First-principles data

Q: What does DFT (r2SCAN) give for Au (Fm-3m) (in shear on (001) along [110], other stresses relaxed) (remark: past the first instability in r2SCAN)?
A: The minimum Au–Au distance at maximum stress among atoms that are neighbors in the unstrained crystal is 2.84 Å and the max. Au-Au interatomic distance at max. stress (zero-strain neighbor list) is 3.12 Å.